Formula; Symmetry; System; Functional; Remark; Result; experiment
IrZrSi; Pnma; keeping the NbIrSi lattice; BLYP; -; density of states within about 0.4 eV of the Fermi level 0.527 states/eV per atom; -
La2Ti2SiO9; C2/m; -; HSE06; -; calculated band gap 4.25 eV; -
IGZO (InGaZnO₄); R3m; (112̄0) biaxial strain, ε = +1.5%; PBEsol; -; calculated band gap 1.02 eV; unstrained InGaZnO4 (R-3m): band gap = 3.5 eV (single crystal)
HfTaV2C4; C2/m; -; PBEsol; doubtful: the average over energy may be far from the value at the Fermi level itself, and can even change the other way; density of states within about 0.2 eV of the Fermi level 0.430 states/eV per atom; -
Al₄CoIr₅; P4/mmm; -; MACE-MPA-0 (machine-learned potential); -; volume 13.5 Å³/atom; -
Cd₅BeSe₆; P3m1; -; B1WC; -; calculated band gap 1.56 eV; -
Mo2VReS8; Imm2; -; HSE06+D3(BJ); -; calculated band gap 1.09 eV; -
C18H12N4; P-1; at 1 GPa; PBEsol+D3(BJ); doubtful; hole mass (harmonic mean over directions) 0.743 m_e; -
CuLuO₃; Pbcm; +0.75% [010]/[001] shear strain; HSE06; -; "onset of strong absorption (10 per μm) 2.860 eV; reflectance at 589 nm 22.19 %; refractive index at 589 nm 2.781; extinction coefficient at 589 nm 0.000; refractive index at 193 nm 1.545; extinction coefficient at 193 nm 0.530"; -
zinc diiodide (ZnI₂); R3̄m; -; MACE-MPA-0+D3(BJ) (machine-learned potential); -; volume 30.9 Å³/atom; -
Cs4RhO4; C2/m; -; HSE06; -; largest spin moment on one atom 1.704 μB; -
table salt (NaCl); -; -; LDA; -; "mean electronic relative permittivity 2.670; long-wavelength refractive index (mean over directions) 1.634; birefringence (extraordinary less ordinary index) 0.000"; electronic permittivity = 2.3 (NaCl type), refractive index = 1.5443 (visible light)
Ti₂ScAsO₆; R3; -; PBEsol; -; volume 11.4 Å³/atom; -
SnNi₆Sr₂; C2/m; uniaxial strain ε = +0.5% along [100]; r2SCAN; -; "lattice constant a 9.595 Å; lattice constant b 5.565 Å; lattice constant c 5.860 Å; density 7.096 g/cm³; mean distance to the nearest neighbour 2.521 Å; shortest distance from Ni to its first shell of neighbours 2.347 Å"; -
ordered MnAu₅Al₀.₅In₀.₅; I4/mmm; non-spin-polarized; r2SCAN; -; volume 17.9 Å³/atom; -
SiSe2; P-3m1; -; revM11; -; calculated smallest direct gap 6.357 eV; -
SnC9Si2; P-4m2; -; r2SCAN; -; formation energy 0.71 eV/atom; -
AlCrAc₂O₆; P4/mmm; -; PBEsol; not the ground state; calculated band gap 0.67 eV; -
NiRh₄Si₂; R3̄m; -; r2SCAN; -; volume 13.2 Å³/atom; -
CuLa₃; Cmcm; -; PBEsol; -; formation energy -0.06 eV/atom; -
YOI; R-3m; -; PET-OMAD-S+D3(BJ) (machine-learned potential); -; "elastic constant C44 14.31 GPa; Poisson's ratio (Hill average) 0.286"; -
Sn₂AuSr; Cmcm; uniaxial strain ε = +1% along [100]; r2SCAN; -; volume 27.8 Å³/atom; -
V3PdN; Pm-3m; -; MACE-MPA-0 (machine-learned potential); -; formation energy -0.63 eV/atom; -
MnZr₅Sb₃; P6₃/mcm; non-spin-polarized; MS-B86bl; doubtful: it includes the strain energy of another functional's geometry; energy relative to the ferromagnetic start 168.0 meV per Mn atom; -
BeCd₃Se₄; R3m; -; HSE06; -; volume 25.9 Å³/atom; -
SrCd5Se6; C2/m; -; HSE06; -; volume 24.3 Å³/atom; -
Ti4N3; I4/mmm; -; PBEsol+DMFT; -; "largest lasting moment of a d shell in the paramagnet 0.155 μB; largest instantaneous moment of a d shell 1.535 μB; mass enhancement of the quasiparticles 1.235"; -
InMgSb; R3m; -2.4% biaxial strain in the (0001) plane; rMS-RPBEl; -; calculated band gap 0.00 eV; -
CrZr₆As₂; P6̄2m; at 20 GPa; HSE06; -; calculated band gap 0.00 eV; -
LiAgIn2Se4; I-4; +2% biaxial strain in the (100) plane; PBEsol; -; volume 26.8 Å³/atom; -
SrMoCO2; P4/mmm; -; PBEsol+DMFT; -; "largest lasting moment of a d shell in the paramagnet 0.097 μB; largest instantaneous moment of a d shell 1.671 μB; mass enhancement of the quasiparticles 1.077"; -
PtUP₂; P4/nmm; -; PBEsol+SOC; -; "density of states within about 0.2 eV of the Fermi level 1.257 states/eV per atom; largest spin moment on one atom 0.391 μB; largest orbital moment on one atom, in size 0.601 μB"; -